* PtGeS in P2$_1$3, No. 198: r²SCAN+rVV10 compression modulus 153 GPa
* Mg$_5$Zn$_3$O$_8$ in I4/mmm, No. 139: r²SCAN compression modulus 176 GPa
* Ca2PbHfSi2O10 in P-1: r²SCAN compression modulus 118 GPa
* CsZr$_{18}$Si$_{18}$Te$_{18}$ in I4/mmm, No. 139: r²SCAN+rVV10 compression modulus 25 GPa
* Cs$_2$Co$_3$Sb$_3$ in P6$_3$/mcm, No. 193: r²SCAN+rVV10 compression modulus 37 GPa
* caesium tetrafluoroaluminate in P4/mbm, No. 127: r²SCAN+rVV10 compression modulus 51 GPa
* Tm$_8$Ni$_3$Pt$_{21}$ in Fm-3m, No. 225: r²SCAN compression modulus 186 GPa
* Th$_2$CTe in R-3m, No. 166: r²SCAN compression modulus 105 GPa
* CdGa$_4$Sb$_4$Se in R3m, No. 160: r²SCAN+rVV10 compression modulus 55 GPa
* PbCu$_3$O$_4$ in Pm-3n, No. 223: r²SCAN+U compression modulus 144 GPa
* tetragonal bismuthyl iodide: r²SCAN+rVV10 compression modulus 37 GPa
* Na2TaW5N8 in P-6m2: r²SCAN compression modulus 249 GPa
* BeScAlO$_4$ in Pnma, No. 62: r²SCAN compression modulus 204 GPa
* Fe$_3$NiSi$_4$ in R3, No. 146: r²SCAN compression modulus 226 GPa
* Ti$_6$O in P-31c, No. 163: r²SCAN compression modulus 141 GPa
* Ag$_2$CuO$_4$ in I4$_1$/a, No. 88: r²SCAN+U+rVV10 compression modulus 119 GPa
* calcium dihydride in Fm-3m, No. 225: r²SCAN compression modulus 46 GPa
* ZnGeN2 in P-4m2: r²SCAN compression modulus 191 GPa
* NaMgAlH$_6$ in P321, No. 150: r²SCAN compression modulus 45 GPa
* PbMo$_2$O$_8$ in I-4, No. 82: r²SCAN+U compression modulus 78 GPa
* pure-silica zeolite RHO (silicon dioxide): r²SCAN compression modulus 62 GPa; vs lab value: SiO2 (amorphous, fused silica): bulk modulus = 36.6 GPa
* 1T-titanium(IV) sulfide in P-3m1, No. 164: r²SCAN+D4 compression modulus 39 GPa; vs lab value: bulk modulus = 45.9 GPa
* AuIn in Fm-3m, No. 225: r²SCAN compression modulus 75 GPa
* Be$_4$BCl$_3$F$_8$ in Amm2, No. 38: r²SCAN compression modulus 19 GPa
* TaPtSi in Pnma, No. 62: r²SCAN compression modulus 240 GPa
* Ti4Ge3Si in P21/m: r²SCAN compression modulus 141 GPa
* chalcopyrite magnesium germanium diarsenide: r²SCAN compression modulus 60 GPa
* lithiated spinel lithium manganese dioxide: r²SCAN+U compression modulus 113 GPa
* Ti$_6$TaC$_7$ in R-3, No. 148: r²SCAN compression modulus 274 GPa
* CsMg$_4$As$_3$ in P4/mmm, No. 123: r²SCAN compression modulus 30 GPa
* calcium gadolinium aluminate in Cmcm, No. 63: r²SCAN compression modulus 177 GPa
* Mo5Al22 in Fdd2: r²SCAN compression modulus 133 GPa